DFT results

| Crystal | Space group | Case | Functional | Remark | Result |
|---|---|---|---|---|---|
| monoclinic HfO2 | P21/c | Tc on Hf's site, net spin 0 μB at charge -3 and 1 μB at charge -4, in a metastable form at charge -3 | HISS | one charge is never the lowest (negative U); a lower electronic state was found; the host also self-traps holes; such values missed their lab check | vertical emission energy for radiative capture of a hole by the defect in charge state -4 3.60 eV; E_opt (vertical), hole photoionization to the valence band from charge -3 5.70 eV |
| 4H-SiC | P63mc | Re on Si's site, on the quasi-cubic site of Si, net spin 1 μB at charge +2 and 2 μB at charge +1 | r²SCAN | one charge would lose its carrier to a band; such energies were too low in their lab check | vertical photoluminescence energy for electron capture at charge +2 2.35 eV; E_opt (vertical), hole photoionization to the valence band from charge +2 0.25 eV |
| beta-N4Si3 | - | substitutional osmium impurity at the silicon site (OsSi), net spin moment: 1 μB for charge -3, 2 μB for charge -4 | DD-r2SCAN | one charge is never the lowest (negative U); the spin is unsure; an unsure charge correction; such values missed their lab check | vertical photoluminescence energy for electron capture at charge -3 0.57 eV; E_abs for electron photoemission to the conduction band from q = -4 (vertical) 2.71 eV; vertical emission energy for radiative capture of a hole by the defect in charge state -4 4.24 eV; E_opt (vertical), hole photoionization to the valence band from charge -3 6.39 eV |
| ordered Hf0.5Zr0.5O2 | Pc | substitutional gallium impurity at the hafnium site (GaHf), net spin moment: 1 μB for charge 0, 0 μB for charge -1 | HSE | the same atoms are lower as another defect; such energies were too low in their lab check | vertical photoluminescence energy for electron capture at charge 0 3.35 eV |
| low quartz (O2Si) | - | substitutional gold impurity at the silicon site (AuSi), net spin moment: 1 μB for charge 0, 0 μB for charge -1 | HSE | such energies were too low in their lab check | vertical photoluminescence energy for electron capture at charge 0 4.59 eV; E_abs for electron photoemission to the conduction band from q = -1 (vertical) 6.55 eV; vertical emission energy for radiative capture of a hole by the defect in charge state -1 1.27 eV; E_opt (vertical), hole photoionization to the valence band from charge 0 3.23 eV |
| diamond cubic Si | Fd-3m | As on Si's site next to C on Si's site, net spin 1 μB at charge 0 and 0 μB at charge -1 | HISS | the pair isn't bound at some charges; such values missed their lab check | vertical photoluminescence energy for electron capture at charge 0 0.06 eV; E_abs for electron photoemission to the conduction band from q = -1 (vertical) 0.40 eV; vertical emission energy for radiative capture of a hole by the defect in charge state -1 1.02 eV; E_opt (vertical), hole photoionization to the valence band from charge 0 1.36 eV |
| GaN | - | substitutional scandium impurity at the gallium site adjacent to a nitrogen-site vacancy (ScGa–VN), net magnetization 0 μB (q = +3), 1 μB (q = +2), metastable geometry for q = +3 | HISS | the pair isn't bound at some charges; such values missed their lab check | vertical photoluminescence energy for electron capture at charge +3 2.70 eV; E_opt (vertical), hole photoionization to the valence band from charge +3 1.35 eV |